Simulation summary

PBEsol ΔSCF on r2SCAN+rVV10 geometries predicts that a surface Hf atom (bonded to 4 O and 2 F, and to O of the adsorbate; 1.1 Å below the adsorbate-free surface's top heavy atom) beside intact adsorbed N2O on (001) facet of monoclinic-phase HfO2, fluorinated to 7.6 bridging F per nm² (coverage 0.95 per nm²) (remark: its lab check passed, but had no case like this; one of several forms of this termination; the surface is metastable, as it has a lower form; its calibration, in a metal, may not carry over; less sure for a transition metal in a compound) has a Hf 4f7/2 core-level binding energy (CLBE, from the surface's pre-adsorption vacuum level, aligned to one measured peak) of 22.35 eV.